crystal  system  method  remark  result
a-HfO$_{2}$ surface covered with fluorine at 6.7 atoms/nm²  reaction Ru(tmm)(CO)3 → Ru(tmm)(CO)2* + CO (Ru(tmm)(CO)3 = tricarbonyl(trimethylenemethane)ruthenium) at a full inhibitor layer of aniline (bound by aniline → aniline*; 3.3 per nm²), 1.19 nm² periodic slab model  HSE06-D3(BJ)//r2SCAN+rVV10  not checked against measurements; one patch of a glass that a learned potential made; the slab has a lower form  reaction energy before product desorption, relative to the separated reactants 1.31 eV; net reaction energy with reactants and products at infinite separation 1.47 eV
bare CoSi2(111), ending in a Si-Co-Si trilayer  reaction HfCl4 → HfCl3* + Cl* at a full inhibitor layer of (dimethylamino)trimethylsilane (bound by SiMe3(NMe2) → SiC5H14N* + H*; 2.7 per nm²), 1.10 nm² cell  rev-vdW-DF2//r2SCAN+rVV10  not checked against measurements; a surface atom is drawn up, over an unknown barrier  reaction energy before product desorption, relative to the separated reactants 0.39 eV
bare W(110) surface  reaction MoO2(acac)2 → C10H13MoO6* + H* (by C-H scission; MoO2(acac)2 = bis(acetylacetonato)dioxomolybdenum) at a full inhibitor layer of acetic acid (bound by AcOH → C2H3O2* + ½ H2; 7.4 per nm²), less one molecule per cell,, 1.48 nm² periodic slab model  rev-vdW-DF2//r2SCAN+rVV10  not checked against measurements; a product has no bond to the surface, and might desorb  reaction energy before product desorption, relative to the separated reactants -0.20 eV
amorphous MoO3 with 4.1 OH per nm² (a model of molybdenum's native oxide), carrying the product of O-H* + Mo(NMe2)4 → O-Mo(NMe2)3* + HNMe2  reaction Mo(NMe2)3* + H2 → MoH(NMe2)2* + HNMe2, 1.46 nm² periodic slab model  HSE06-D3(BJ)//r2SCAN+rVV10  not checked against measurements; a structure isn't fully relaxed; its electronic state is in doubt; one patch of a glass that a learned potential made; the precursor's own reaction is doubtful  net reaction energy with reactants and products at infinite separation 0.42 eV; byproduct desorption energy, E$_{des}$ 0.73 eV
clean (100)-oriented TiN surface  reaction Mn(EtCp)2 → Mn(EtCp)* + EtCp* (Mn(EtCp)2 = bis(ethylcyclopentadienyl)manganese), 1.16 nm² periodic slab model  rev-vdW-DF2//r2SCAN+rVV10  not checked against measurements; a structure isn't fully relaxed; the gas's spin state is unsure  reaction energy before product desorption, relative to the separated reactants -3.14 eV
H-terminated Si$_{0.5}$Ge$_{0.5}$(100)-(2×1) (one H per dimer atom)  reaction Si-H* + SiH3Cl → Si-SiH3* + HCl, 1.22 nm² periodic slab model  rev-vdW-DF2//r2SCAN+rVV10  not checked against measurements; one random arrangement of the alloy  reaction energy before product desorption, relative to the separated reactants 0.46 eV; net reaction energy with reactants and products at infinite separation 0.54 eV; byproduct desorption energy, E$_{des}$ 0.08 eV
bare Ru(0001) surface  reaction HfCl4 → HfCl3* + Cl* at a full inhibitor layer of butylsilane (bound by SiH3(nBu) → SiC4H10* + H2; 6.3 per nm²), less one molecule per cell,, 1.57 nm² periodic slab model  optB88-vdW//r2SCAN+rVV10  not checked against measurements; the inhibitors move aside, over an unknown barrier; the reference layer relaxed to a lower form  reaction energy before product desorption, relative to the separated reactants 1.13 eV
bare Ir(111) surface  reaction RuCp2 → C10H9Ru* + H* (by C-H scission; RuCp2 = bis(cyclopentadienyl)ruthenium), 1.02 nm² periodic slab model  r2SCAN+rVV10  not checked against measurements  annealed-surface reaction energy, separated reactants to adsorbed products -2.41 eV
wurtzite CoO(0001) with 5.7 bridging OH per nm² (a model of cobalt's native oxide), carrying the product of Ru(dmbd)(CO)3 → Ru(dmbd)(CO)2* + CO  reaction Ru(dmbd)(CO)2* + H2 → Ru(dmbd)(CO)2(H2) (which leaves the surface), 1.40 nm² periodic slab model  HSE06-D3(BJ)//r2SCAN+rVV10  not checked against measurements; other bonds change too  reaction energy before product desorption, relative to the separated reactants -0.09 eV; net reaction energy with reactants and products at infinite separation 1.26 eV; byproduct desorption energy, E$_{des}$ 1.35 eV
model ruthenium native oxide, disordered RuO$_{2}$ on Ru(0001), OH density 3.8 per nm²  reaction [C4H10O3P]H* + Ru(EtCp)2 → [C4H10O3P]Ru(EtCp)* + EtCpH (Ru(EtCp)2 = bis(ethylcyclopentadienyl)ruthenium) at a full inhibitor layer of butylphosphonic acid (bound by BuPO3H2 + OH* → PC4H10O3* + H2O; 3.8 per nm²), 1.57 nm² periodic slab model  rev-vdW-DF2//r2SCAN+rVV10  not checked against measurements; a spectator ligand has slipped on or left its metal; its electronic state is in doubt; one patch of a glass that a learned potential made  reaction energy before product desorption, relative to the separated reactants 1.96 eV
bare Cu(111) surface  reaction HfCl4 → HfCl3* + Cl* at a full inhibitor layer of pinacolborane (bound by HBpin → BC6H12O2* + ½ H2; 2.7 per nm²), less one molecule per cell,, 1.48 nm² periodic slab model  rev-vdW-DF2//r2SCAN+rVV10  not checked against measurements; the inhibitors move aside, over an unknown barrier  reaction energy before product desorption, relative to the separated reactants -1.38 eV
a-SiO$_{2}$ (4.1 OH/nm²)  reaction O-[C3H9Si]* + Al(iBu)3 → O-Al(iBu)2* + [C3H9Si]iBu (Al(iBu)3 = triisobutylaluminium) at a full inhibitor layer of (dimethylamino)trimethylsilane (bound by SiMe3(NMe2) + H* → SiC3H9* + C2H7N; 2.8 per nm²), 1.45 nm² periodic slab model  ωB97M-V//r2SCAN+rVV10  not checked against measurements; one patch of a glass that a learned potential made; the slab has a lower form  reaction energy before product desorption, relative to the separated reactants -0.90 eV; net reaction energy with reactants and products at infinite separation -0.63 eV